Cu2HgSnTe3Se (Cm) was studied in r2SCAN+rVV10, where its D_calc equals 6.66 g/cm3, its energy above the convex hull of competing phases equals 16 meV per atom, its atomization energy per atom equals 3.03 eV atom⁻¹ and its density of states at the Fermi energy equals 0.03 per eV per atom. Within r²SCAN, Ba2Sr4C9 (C2/m, No. 12) is found to have a D_calc of 4.36 g/cm3, an energy above the convex hull of competing phases of 33 meV per atom and an atomization energy per atom of 5.45 eV atom⁻¹. BaAl4 (Cmcm, No. 63) was studied in r²SCAN, where its D_calc equals 3.41 g/cm3, its energy above the convex hull of competing phases equals 35 meV per atom, its atomization energy per atom equals 3.53 eV atom⁻¹ and its density of states at the Fermi energy equals 0.19 per eV per atom. As measured, BaAl4 (I4/mmm) has a density of 3.54 g/cm³ (X-ray density). Within r²SCAN, VCo2Ru (Cmcm, No. 63) is found to have a D_calc of 9.49 g/cm3, an energy above the convex hull of competing phases of 98 meV per atom, an atomization energy per atom of 5.17 eV atom⁻¹ and a density of states at the Fermi energy of 0.74 per eV per atom. Hf15MoC16 (Im-3m, No. 229) was studied in r²SCAN, where its D_calc equals 12.49 g/cm3, its energy above the convex hull of competing phases equals 18 meV per atom, its atomization energy per atom equals 7.98 eV atom⁻¹ and its density of states at the Fermi energy equals 0.18 per eV per atom. YCo4B4 (P42/n) was studied in r²SCAN, where its D_calc equals 6.78 g/cm3, its energy above the convex hull of competing phases equals -21 meV per atom, its atomization energy per atom equals 5.75 eV atom⁻¹ and its density of states at the Fermi energy equals 0.29 per eV per atom. Within r²SCAN, LaNi2H6 (P6/mmm, No. 191) is found to have a D_calc of 5.79 g/cm3, an energy above the convex hull of competing phases of -91 meV per atom, an atomization energy per atom of 3.49 eV atom⁻¹ and a density of states at the Fermi energy of 0.09 per eV per atom. Within r2SCAN+D4, silicon disulfide (P21/c, No. 14) is found to have a D_calc of 2.15 g/cm3 and an energy above the convex hull of competing phases of 5 meV per atom. In the lab, SiS2 (orthorhombic, Ibam) shows a density of 2.02 g/cm³. RuTaO5 (Cc, No. 9) was studied in r²SCAN, where its D_calc equals 7.56 g/cm3, its energy above the convex hull of competing phases equals 35 meV per atom and its atomization energy per atom equals 6.09 eV atom⁻¹. Within r2SCAN+rVV10, Au2TlSn2 (I4/mmm, No. 139) is found to have a D_calc of 10.87 g/cm3, an energy above the convex hull of competing phases of 91 meV per atom, an atomization energy per atom of 3.40 eV atom⁻¹ and a density of states at the Fermi energy of 0.36 per eV per atom. SrSiN2 (I-42d) was studied in r²SCAN, where its D_calc equals 4.54 g/cm3, its energy above the convex hull of competing phases equals 58 meV per atom and its atomization energy per atom equals 5.34 eV atom⁻¹. LiPd2ScTe2 (R-3m) was studied in r2SCAN+rVV10, where its D_calc equals 6.88 g/cm3 and its atomization energy per atom equals 4.21 eV atom⁻¹. Mn3FeCo4Sb2 (I4/mmm) was studied in r²SCAN, where its D_calc equals 7.93 g/cm3, its energy above the convex hull of competing phases equals 18 meV per atom, its atomization energy per atom equals 4.02 eV atom⁻¹ and its density of states at the Fermi energy equals 0.30 per eV per atom. KYMgGe2Se6 (P312, No. 149) was studied in r2SCAN+rVV10, where its D_calc equals 3.83 g/cm3, its energy above the convex hull of competing phases equals 18 meV per atom and its atomization energy per atom equals 3.99 eV atom⁻¹. MnRh2Zn (Fm-3m) was studied in r²SCAN, where its D_calc equals 10.01 g/cm3, its atomization energy per atom equals 4.36 eV atom⁻¹ and its density of states at the Fermi energy equals 0.599 per eV per atom. Sr7NdAl4Ta4O24 (P-43m, No. 215) was studied in r²SCAN, where its D_calc equals 6.95 g/cm3, its energy above the convex hull of competing phases equals 38 meV per atom and its density of states at the Fermi energy equals 0.20 per eV per atom. Ag15AlSn7TcSe8S16 (P1, No. 1) was studied in r2SCAN+rVV10, where its D_calc equals 5.22 g/cm3, its energy above the convex hull of competing phases equals 105 meV per atom and its atomization energy per atom equals 3.48 eV atom⁻¹. Within r²SCAN, Rb12BaY13SbS25 (R3, No. 146) is found to have a D_calc of 3.74 g/cm3, an energy above the convex hull of competing phases of 24 meV per atom and an atomization energy per atom of 4.82 eV atom⁻¹. Within r2SCAN+rVV10, Ca3GeO5 (P4/ncc, No. 130) is found to have a D_calc of 3.58 g/cm3, an energy above the convex hull of competing phases of 38 meV per atom and an atomization energy per atom of 5.68 eV atom⁻¹. Measurements on Ca3GeO5 (triclinic, P-1) find a density of 3.55 g/cm³. Within r²SCAN, La2Zr3N6 (C2/m, No. 12) is found to have a D_calc of 6.23 g/cm3, an energy above the convex hull of competing phases of 74 meV per atom and an atomization energy per atom of 6.56 eV atom⁻¹. Within r2SCAN+rVV10, CuAl2PN4 (Pmn21, No. 31) is found to have a D_calc of 4.25 g/cm3, an energy above the convex hull of competing phases of -49 meV per atom and an atomization energy per atom of 5.35 eV atom⁻¹. Lu4NiAu3Pb4 (P-43m, No. 215) was studied in r²SCAN, where its D_calc equals 12.42 g/cm3, its energy above the convex hull of competing phases equals -22 meV per atom, its atomization energy per atom equals 4.29 eV atom⁻¹ and its density of states at the Fermi energy equals 0.24 per eV per atom. Zr25Pd3Ge12 (Ama2) was studied in r²SCAN, where its D_calc equals 7.24 g/cm3, its energy above the convex hull of competing phases equals 39 meV per atom, its atomization energy per atom equals 5.80 eV atom⁻¹ and its density of states at the Fermi energy equals 0.64 per eV per atom. Within r²SCAN, NiIrSn3 (Pnma, No. 62) is found to have a D_calc of 10.21 g/cm3, an energy above the convex hull of competing phases of 37 meV per atom, an atomization energy per atom of 4.50 eV atom⁻¹ and a density of states at the Fermi energy of 0.29 per eV per atom.